Crystal	Symmetry	Theory	Result
Nb2V3Mo6 intermetallic	C2/m	r2SCAN	elastic constant (C46) -28.2 GPa
manganese indium zirconium sulfide MnIn2Zr2S6	C2/m	r2SCAN	elastic constant (C11) 94.5 GPa; elastic constant (C12) 26.5 GPa; elastic constant (C13) 18.3 GPa; elastic constant (C22) 82.0 GPa; elastic constant (C23) 11.0 GPa; elastic constant (C33) 64.0 GPa
La2AgAuZn4 intermetallic	Amm2	r2SCAN	elastic constant (C11) 95.0 GPa; elastic constant (C12) 59.5 GPa; elastic constant (C13) 59.8 GPa; elastic constant (C22) 128 GPa; elastic constant (C23) 47.2 GPa; elastic constant (C33) 123 GPa
Ca3Zn4Ga4 intermetallic	Immm	r2SCAN	elastic constant (C44) 44.0 GPa; elastic constant (C55) 37.7 GPa; elastic constant (C66) 35.3 GPa